Calculated properties

Q: What does r2SCAN give for Ni2Pt3Rh3 [Im-3m, cubic]?
A: The theoretical density is 15.32 g/cm³, the energy relative to competing phases is 33 meV per atom, the cohesion energy is 5.38 eV atom⁻¹ and the electronic density of states at the Fermi level N(EF) is 1.12 per eV per atom.